Calculated properties

Task: estimate the PBEsol result for a neutral Tc interstitial in rhombohedral CsTcCl$_6$ (space group R$\bar{3}$m, No. 166) (32-atom cell).
Answer: electronic DOS in a window of about ±0.4 eV centered on the Fermi energy 0.941 states/eV per atom

Task: estimate the PBEsol result for tetragonal Pt$_3$Al (space group P4/mbm, No. 127).
Answer: electronic DOS in a window of about ±0.4 eV centered on the Fermi energy 0.530 states/eV per atom